First-principles data

amorphous InGaZnO4, O atom (bonded to 1 In, 1 Ga and 2 Zn at 1.90 to 2.23 Å), defect-free, quenched sample 3 | HSE06 on r2SCAN geometries (remark: such values missed their lab check; a learned potential made the glass; the sign means little, as η is near 1) | nuclear quadrupole coupling constant C_Q of ¹⁷O 1.90 MHz